Calculated properties

Compound	Space group	Case	Theory	Total chromium spin population [electrons]	Total indium spin population [electrons]	Total silicon spin population [electrons]
diamond cubic Si	Fd-3m	In on Si's site next to interstitial Cr, charge +1, spin 2, about Cs symmetry	DD-PBE0 on HSE06 geometries	3.50	-0.01	0.51